Calculated properties

a-Si3N4 surface bearing 4.3 NH2 groups and 4.3 NH groups per nm², reaction [C6H4N3]* + Mo(CO)6 → [C6H4N3]Mo(CO)5* + CO at a full inhibitor layer of benzotriazole (bound by benzotriazole + NH2* → C6H4N3* + NH3; 3.4 per nm²), surface cell area 1.16 nm², p = 10 Pa | transition-state theory on HSE06-D3(BJ)//r²SCAN+rVV10 (remark: not checked against measurements; its edge-sharing tetrahedra may be unusually reactive; one patch of a glass that a learned potential made; other bonds change too; the slab has a lower form; with estimated vibrations) | log₁₀ of the net reaction rate per surface site (s⁻¹) at 150 °C, side reactions ignored: -14.3 | log₁₀ of the net reaction rate per surface site (s⁻¹) at 250 °C, side reactions ignored: -11.6 | log₁₀ of the net reaction rate per surface site (s⁻¹) at 350 °C, side reactions ignored: -9.8
amorphous Al2O3 with 7.2 OH per nm², reaction O-H* + Ru(tmm)(CO)3 → O-Ru(CO)3(tmm·H)* (Ru(tmm)(CO)3 = tricarbonyl(trimethylenemethane)ruthenium) at a full inhibitor layer of acetic acid (bound by AcOH + OH* → C2H3O2* + H2O; 5.4 per nm²), 1.11 nm² cell, gas at 10 Pa | transition-state theory on optB88-vdW//r²SCAN+rVV10 (remark: not checked against measurements; a surface atom is drawn up, over an unknown barrier; from a constrained structure, not a true saddle; one patch of a glass that a learned potential made; the final products' energy is unknown; the reference layer relaxed to a lower form; the slab has a lower form; with estimated vibrations) | log₁₀ of the net reaction rate per surface site (s⁻¹) at 150 °C, side reactions ignored: -40.2 | log₁₀ of the net reaction rate per surface site (s⁻¹) at 250 °C, side reactions ignored: -32.8 | log₁₀ of the net reaction rate per surface site (s⁻¹) at 350 °C, side reactions ignored: -27.8
clean (110) surface of molybdenum, reaction Ru(tmm)(CO)3 → Ru(tmm)(CO)2* + CO* (Ru(tmm)(CO)3 = tricarbonyl(trimethylenemethane)ruthenium) at a full inhibitor layer of butanethiol (bound by BuSH → C4H9S* + ½ H2; 5.9 per nm²), surface cell area 1.54 nm², p = 10 Pa | transition-state theory on rev-vdW-DF2//r²SCAN+rVV10 (remark: not checked against measurements; from a constrained structure, not a true saddle; the final products' energy is unknown; the inhibitors move aside, over an unknown barrier; with estimated vibrations) | log₁₀ of the net reaction rate per surface site (s⁻¹) at 150 °C, side reactions ignored: -40.5 | log₁₀ of the net reaction rate per surface site (s⁻¹) at 250 °C, side reactions ignored: -33.3 | log₁₀ of the net reaction rate per surface site (s⁻¹) at 350 °C, side reactions ignored: -28.4
amorphous HfO2 film surface with an areal OH density of 6.7/nm², reaction O-H* + Hf(NMe2)4 → O-Hf(NMe2)3* + HNMe2 (Hf(NMe2)4 = tetrakis(dimethylamido)hafnium) at a full inhibitor layer of ethanethiol (bound by EtSH + OH* → C2H5S* + H2O; 3.3 per nm²), less one molecule per cell,, surface cell area 1.19 nm², p = 10 Pa | transition-state theory on r²SCAN+rVV10 (remark: not checked against measurements; an unconfirmed saddle; one patch of a glass that a learned potential made; the separated products may be too high; with estimated vibrations) | log₁₀ of the net reaction rate per surface site (s⁻¹) at 150 °C, side reactions ignored: 4.1 | log₁₀ of the net reaction rate per surface site (s⁻¹) at 250 °C, side reactions ignored: 4.1 | log₁₀ of the net reaction rate per surface site (s⁻¹) at 350 °C, side reactions ignored: 3.9
dehydrated amorphous SiO2 with 1.4 free OH groups per nm² and strained, exposed Si atoms, reaction GeH4 → GeH3* + H* (opening one of the surface's Si-O bonds), surface cell area 1.45 nm², p = 10 Pa | transition-state theory on HSE06-D3(BJ)//r²SCAN+rVV10 (remark: r2SCAN+rVV10 missed its lab check on sticking probabilities; one patch of a glass that a learned potential made; the product can fall back, so it assumes a further step that takes 1 s; the slab has a lower form) | log₁₀ of the net reaction rate per surface site (s⁻¹) at 150 °C, side reactions ignored: -2.4 | log₁₀ of the net reaction rate per surface site (s⁻¹) at 250 °C, side reactions ignored: -2.5 | log₁₀ of the net reaction rate per surface site (s⁻¹) at 350 °C, side reactions ignored: -4.0 | log₁₀ of the net reaction rate per surface site (s⁻¹) at 450 °C, side reactions ignored: -5.1
clean (0001) surface of ruthenium, reaction Hf(NMe2)4 → Hf(NMe2)3* + NMe2* (Hf(NMe2)4 = tetrakis(dimethylamido)hafnium) at a full inhibitor layer of pivalic acid (bound by tBuCOOH → C5H9O2* + ½ H2; 3.8 per nm²), less one molecule per cell,, surface cell area 1.57 nm², p = 10 Pa | transition-state theory on optB88-vdW//r²SCAN+rVV10 (remark: not checked against measurements; from a constrained structure, not a true saddle; the final products' energy is unknown; the inhibitors move aside, over an unknown barrier; with estimated vibrations) | log₁₀ of the net reaction rate per surface site (s⁻¹) at 150 °C, side reactions ignored: -39.2 | log₁₀ of the net reaction rate per surface site (s⁻¹) at 250 °C, side reactions ignored: -33.0 | log₁₀ of the net reaction rate per surface site (s⁻¹) at 350 °C, side reactions ignored: -28.7
amorphous Ta2O5 film surface with an areal OH density of 4.7/nm², reaction Mo(cht)(CO)3 → Mo(cht)(CO)2* + CO (Mo(cht)(CO)3 = tricarbonyl(cycloheptatriene)molybdenum), surface cell area 1.27 nm², p = 10 Pa | transition-state theory on rev-vdW-DF2//r²SCAN+rVV10 (remark: this method missed its lab check on sticking probabilities; one patch of a glass that a learned potential made; other bonds change too; the slab has a lower form) | log₁₀ of the net reaction rate per surface site (s⁻¹) at 150 °C, side reactions ignored: -8.9 | log₁₀ of the net reaction rate per surface site (s⁻¹) at 250 °C, side reactions ignored: -7.7 | log₁₀ of the net reaction rate per surface site (s⁻¹) at 350 °C, side reactions ignored: -6.9 | log₁₀ of the net reaction rate per surface site (s⁻¹) at 450 °C, side reactions ignored: -6.3
clean TiN (100) facet, reaction SiMe2(nBu)(NMe2) → SiMe2(nBu)* + NMe2* (SiMe2(nBu)(NMe2) = butyl(dimethylamino)dimethylsilane), surface cell area 1.16 nm², p = 10 Pa | transition-state theory on r²SCAN+rVV10 (remark: this method missed its lab check on sticking probabilities; crowded by its periodic images; the product can fall back, so it assumes a further step that takes 1 s; with estimated vibrations) | log₁₀ of the net reaction rate per surface site (s⁻¹) at 150 °C, side reactions ignored: -10.6 | log₁₀ of the net reaction rate per surface site (s⁻¹) at 250 °C, side reactions ignored: -11.0 | log₁₀ of the net reaction rate per surface site (s⁻¹) at 350 °C, side reactions ignored: -12.1 | log₁₀ of the net reaction rate per surface site (s⁻¹) at 450 °C, side reactions ignored: -12.8
amorphous InGaZnO4 with 6.9 OH per nm², reaction [C4H9S]* + Hf(NMe2)4 → NMe2* + [C4H9S]Hf(NMe2)3 (Hf(NMe2)4 = tetrakis(dimethylamido)hafnium) at a full inhibitor layer of butanethiol (bound by BuSH + OH* → C4H9S* + H2O; 5.2 per nm²), less one molecule per cell,, 1.16 nm² cell, gas at 10 Pa | transition-state theory on rev-vdW-DF2//r²SCAN+rVV10 (remark: not checked against measurements; from a constrained structure, not a true saddle; one patch of a glass that a learned potential made; the slab has a lower form; with estimated vibrations) | log₁₀ of the net reaction rate per surface site (s⁻¹) at 150 °C, side reactions ignored: -20.5 | log₁₀ of the net reaction rate per surface site (s⁻¹) at 250 °C, side reactions ignored: -17.6 | log₁₀ of the net reaction rate per surface site (s⁻¹) at 350 °C, side reactions ignored: -15.6
bare W(110), reaction Mo(CO)6 → Mo(CO)5* + CO* at a full inhibitor layer of benzaldehyde (bound by benzaldehyde → C7H5O* + ½ H2; 2.0 per nm²), less one molecule per cell,, 1.48 nm² cell, gas at 10 Pa | transition-state theory on rev-vdW-DF2//r²SCAN+rVV10 (remark: not checked against measurements; from a constrained structure, not a true saddle; with estimated vibrations) | log₁₀ of the net reaction rate per surface site (s⁻¹) at 150 °C, side reactions ignored: 4.2 | log₁₀ of the net reaction rate per surface site (s⁻¹) at 250 °C, side reactions ignored: 4.1 | log₁₀ of the net reaction rate per surface site (s⁻¹) at 350 °C, side reactions ignored: 4.0
bare Cu(111), reaction Ru(tmm)(CO)3 → Ru(tmm)(CO)2* + CO* (Ru(tmm)(CO)3 = tricarbonyl(trimethylenemethane)ruthenium) at a full inhibitor layer of hexanethiol (bound by HexSH → C6H13S* + ½ H2; 6.1 per nm²), 1.48 nm² cell, gas at 10 Pa | transition-state theory on r²SCAN+rVV10 (remark: not checked against measurements; a surface atom is drawn up, over an unknown barrier; from a constrained structure, not a true saddle; the final products' energy is unknown; with estimated vibrations) | log₁₀ of the net reaction rate per surface site (s⁻¹) at 150 °C, side reactions ignored: -99.5 | log₁₀ of the net reaction rate per surface site (s⁻¹) at 250 °C, side reactions ignored: -80.6 | log₁₀ of the net reaction rate per surface site (s⁻¹) at 350 °C, side reactions ignored: -67.8
hydroxylated monoclinic ZrO2(-111), with 4.5 bridging OH per nm², reaction O-H* + Zr(NMe2)4 → O-Zr(NMe2)3* + HNMe2 (Zr(NMe2)4 = tetrakis(dimethylamido)zirconium), 1.33 nm² cell, gas at 10 Pa | transition-state theory on rev-vdW-DF2//r²SCAN+rVV10 (remark: this method missed its lab check on sticking probabilities; a lower path may exist; includes a rearrangement of the surface) | log₁₀ of the net reaction rate per surface site (s⁻¹) at 150 °C, side reactions ignored: 4.2 | log₁₀ of the net reaction rate per surface site (s⁻¹) at 250 °C, side reactions ignored: 4.1 | log₁₀ of the net reaction rate per surface site (s⁻¹) at 350 °C, side reactions ignored: 4.1 | log₁₀ of the net reaction rate per surface site (s⁻¹) at 450 °C, side reactions ignored: 4.1
Cu2O(100) surface bearing 5.6 bridging OH groups per nm², representing the native oxide of copper, reaction O-H* + HfI4 → O-HfI3* + HI, surface cell area 1.43 nm², p = 10 Pa | transition-state theory on optB88-vdW//r²SCAN+rVV10 (remark: r2SCAN+rVV10 missed its lab check on sticking probabilities; includes a rearrangement of the surface; with estimated vibrations) | log₁₀ of the net reaction rate per surface site (s⁻¹) at 150 °C, side reactions ignored: 0.0 | log₁₀ of the net reaction rate per surface site (s⁻¹) at 250 °C, side reactions ignored: 2.3 | log₁₀ of the net reaction rate per surface site (s⁻¹) at 350 °C, side reactions ignored: 3.3 | log₁₀ of the net reaction rate per surface site (s⁻¹) at 450 °C, side reactions ignored: 2.8